Calculated properties

Calculations on InScO3 (P63/mmc) (on the lattice of InGaO3) with DFT-PBE (remark: without LO-TO splitting) yield a highest Γ-point phonon frequency of 713 cm^-1.
Calculations on Sc2Nb2Al3 (P6/mmm) with PET-MAD-S 1.6 (machine-learned potential) (remark: without LO-TO splitting) yield a highest Γ-point phonon frequency of 436 cm^-1.
With MACE-MPA-0 (machine-learned potential), we obtain for ZrZn2Ga (P4/mmm) (remark: without LO-TO splitting) a highest Γ-point phonon frequency of 209 cm^-1.
Calculations on Zr3N (R-3c) (under biaxial strain of -1.5% in the (0001) plane) with PET-OMAD-S (machine-learned potential) (remark: without LO-TO splitting) yield a highest Γ-point phonon frequency of 534 cm^-1.
With DFT-PBE, we obtain for ScInN2 (R-3m) (remark: without LO-TO splitting) a highest Γ-point phonon frequency of 593 cm^-1.
With PET-OMAD-S (machine-learned potential), we obtain for In2Ga3AlP6 (Cm) (remark: without LO-TO splitting) a highest Γ-point phonon frequency of 434 cm^-1.
With DFT-PBE, we obtain for Al5P3As2 (R3m) (-1% uniaxial strain along [0001]) (remark: without LO-TO splitting) a highest Γ-point phonon frequency of 451 cm^-1.
Calculations on Ba2PbTi3O9 (P4/mmm) with DFT-PBEsol (remark: without LO-TO splitting) yield a highest Γ-point phonon frequency of 699 cm^-1.
Calculations on BaSrNb2O6 (P4/mmm) with MACE-MPA-0 (machine-learned potential) (remark: without LO-TO splitting) yield a highest Γ-point phonon frequency of 557 cm^-1.
With GFN1-xTB (tight binding), we obtain for PbSi3C4 (P3m1) (remark: without LO-TO splitting) a highest Γ-point phonon frequency of 869 cm^-1.
Calculations on Cu3PTe4 (I-42m) with MACE-MPA-0 (machine-learned potential) (remark: without LO-TO splitting) yield a highest Γ-point phonon frequency of 258 cm^-1.
With PET-OMAD-S (machine-learned potential), we obtain for In2Ga3B3N8 (Pm) (remark: without LO-TO splitting) a highest Γ-point phonon frequency of 970 cm^-1.
Calculations on ZrC (zirconium monocarbide) (P63mc) (lattice parameters set to SnC values) with PET-OMat-S (machine-learned potential) (remark: without LO-TO splitting) yield a highest Γ-point phonon frequency of 628 cm^-1.
Calculations on Li2SnMoO6 (R-3) with SevenNet-0 (machine-learned potential) (remark: without LO-TO splitting) yield a highest Γ-point phonon frequency of 800 cm^-1.
With DFT-PBEsol, we obtain for GeSi2 (P3m1) (-3% uniaxial strain along [0001], other dimensions held) (remark: without LO-TO splitting) a highest Γ-point phonon frequency of 500 cm^-1.
Calculations on WMoTe4 (P-6m2) (-1.6% [1-100] uniaxial strain) with rVV10 (remark: without LO-TO splitting) yield a highest Γ-point phonon frequency of 272 cm^-1.